Calculated properties

crystal; space group; system; functional; remark; volume per atom [Å³/atom]
orthorhombic Ta5Rh; Cmmm; uniaxially strained by +1% along [100]; BEEF-vdW; -; 17.6
monoclinic Li3BiO4; P2/c; -; r²SCAN; -; 10.2
V2Mo3; R-3m; -; HSE06; -; 14.4
ScGaInBN4; Pm; -; PET-OMat-S (machine-learned potential); -; 11.8
rhombohedral MnCo; R-3m; -; SevenNet-0 (machine-learned potential); not the ground state; 10.4
monoclinic PtAu3Pd3Al; C2/c; -; PBEsol; -; 15.3
UWN4; P4/mmm; +1.5% biaxial strain in the (001) plane; HSE06; -; 10.9
orthorhombic Ti3Sn; -; (001) plane strained biaxially by -4.5%; HSE06; -; 16.5
rhombohedral LiCa2AgCl6; R3; -; HSE06; -; 25.0
cubic GeH4; I-43m; -; optB88-vdW; -; 14.3
cubic LiNbIrGa; F-43m; -; PET-OMAD-S (machine-learned potential); -; 14.2
rhombohedral ScBi2FeO6; R-3; -; r²SCAN; -; 13.2
IrAl5; P4/mmm; -; OFR2; -; 15.3
cubic Zn2SiSe4; Fd-3m; -; PBEsol; -; 20.8
hexagonal Hf3IrAu2Al3; P-62m; pressurized to 8 GPa; MS0; -; 16.7
tetragonal Pb2Zn2SeTe3; P-4m2; -; HSE06; -; 35.0